Calculations on an O atom (bonded to 1 O at 1.45 Å and 2 Ga at 2.00 to 2.15 Å; 3.5 Å from the defect's centre; 5.2 Å into the amorphous InGaZnO4 from the interface) at a Ga vacancy with added 2 H (charge +1; 2.1 Å into the amorphous InGaZnO4 from the interface) in a stack of non-crystalline SiO2 layer over a non-crystalline InGaZnO4 underlayer with r2SCAN ΔSCF on HSE06 geometries (remark: atoms' shifts narrowly missed their lab check; one small model of the interface; includes a wider rearrangement of the stack; an unsure alignment; atoms move off their sites) yield an O 1s XPS peak shift toward higher binding energy from the average position inside the amorphous InGaZnO4 before the defect is introduced of 2.70 eV.
With HSE06 ΔSCF, we obtain for an O atom (bonded to 2 Si at 1.63 to 1.64 Å with an angle of 130°; 2.0 Å from the defect's centre; 2.4 Å into the amorphous SiO2 from the interface) at a Si dangling bond (backed by three O) with added F (charge 0; 4.0 Å into the amorphous SiO2 from the interface) in a stack of model structure 4 for the SiO2-on-Si(001) system (remark: atoms' shifts narrowly missed their lab check; one small model of the interface) an O 1s XPS peak shift toward higher binding energy from the average position inside the amorphous SiO2 before the defect is introduced of -0.12 eV.